At the r2SCAN level, CaMg9Y2 (No. 166) shows a mean net atomic charge of Ca from Bader analysis of 1.33 e and a mean net atomic charge of Y from Bader analysis of 1.16 e.
According to r2SCAN, GeMn3Si2Ti3 (No. 189) has a mean net atomic charge of Ti from Bader analysis of 1.30 e, a mean net atomic charge of Mn from Bader analysis of 0.13 e, a mean net atomic charge of Ge from Bader analysis of -1.27 e and a mean net atomic charge of Si from Bader analysis of -1.52 e.